Computed values

Q: What does transition-state theory on RPBE-D3(0) on r2SCAN+rVV10 geometries give for one H atom interacting with a free-standing 1H-WS2 monolayer containing one V_S on its top face (remark: not checked against measurements; rough, by a factor of ten or more; no tunnelling)?
A: The log10 of the rate of crossing the barrier through the sheet in s⁻¹ (from where it lands from above, 25 °C) is -25.0 and the log10 of the rate of crossing the barrier through the sheet in s⁻¹ (from where it lands from above, 400 °C) is -3.9.

Task: estimate the r2SCAN with semicore states result for a Ga atom (bonded to 4 O at 1.80 to 1.89 Å) in amorphous InGaZnO4 quenched at 3 K/ps (quenched sample no. 1, free of defects) (remark: such values missed their lab check; a learned potential made the glass).
Answer: quadrupole coupling C_Q of ⁷¹Ga -28.8 MHz

Task: estimate the CCSD(T)//PBE0-D3(BJ) result for the gas-phase reaction AsH2(tBu) + HF → AsH2F + isobutane.
Answer: reaction enthalpy at 298 K -3.5 kJ/mol

Q: What does RPBE on rescaled rev-vdW-DF2 geometries give for F substituting for one W atom in the first layer of the W(110) surface (F displaced from the lattice site after relaxation) (remark: the same calculation in rev-vdW-DF2 missed its lab check on pure metals; metastable, as the impurity lies lower away from the site)?
A: The substitution energy (F taken from gaseous HF minus ½ H2, W returned to solid W) is 0.39 eV and the segregation energy (from the like site 4.4 Å deep, negative if this site is favored) is -4.65 eV.

Task: estimate the transition-state theory on RPBE with r2SCAN+rVV10's prefactor result for a single W adatom on a 1-ML pseudomorphic Nb overlayer on Ta(110) (remark: not checked against measurements; the added element's arrangement is assumed).
Answer: rate per path of hopping in the easiest direction (25 °C) 880 s⁻¹, rate per path of hopping in the easiest direction (100 °C) 64000 s⁻¹, rate per path of hopping in the easiest direction (250 °C) 8.4e+06 s⁻¹ and rate per path of hopping in the easiest direction (400 °C) 1.3e+08 s⁻¹

Task: estimate the binary-encounter-Bethe (BEB) theory on Hartree-Fock orbitals with an ωB97M-V threshold result for gaseous GeEt2Cl2 (name: dichlorodiethylgermane) (remark: not checked against measurements).
Answer: electron-impact ionization rate coefficient (Maxwellian electrons, kT = 2 eV) 3e-16 m³/s, electron-impact ionization rate coefficient (Maxwellian electrons, kT = 3 eV) 3e-15 m³/s, electron-impact ionization rate coefficient (Maxwellian electrons, kT = 5 eV) 2.3e-14 m³/s and electron-impact ionization rate coefficient (Maxwellian electrons, kT = 10 eV) 1.3e-13 m³/s

Task: estimate the ωB97M-V//r2SCAN+rVV10 result for the reaction H* + H* → H2(g) (recombinative desorption) at neighbouring atoms of two dimers in one row (Si-H and Si-H) on H-covered Si(001)-2×1, strained by −1.5% in its plane (A = 2.29 nm² per surface cell) (remark: r2SCAN+rVV10 missed its lab check on barriers).
Answer: activation barrier 2.83 eV, reverse barrier (from the adsorbed products) 0.14 eV and overall barrier (largest rise from any state to a later one, desorption included) 2.83 eV

Task: estimate the LAK + Landauer transport result for Al_Ru at the 35.4° Σ27 (1 -4 1)/(-11 -4 5) asymmetric GB in RuAl (CsCl structure) (lowest-energy of the configurations sampled, 3.53 antisite atoms nm⁻²) (remark: the same calculation in r2SCAN missed its lab check on pure metals' clean boundaries).
Answer: specific resistance 1.90 fΩ m², mean electron reflection probability (incident from the (1 -4 1) grain) 71.1 %, mean electron reflection probability (incident from the (-11 -4 5) grain) 72.1 % and Landauer conductance per area 0.3764 ×10¹⁵ S/m²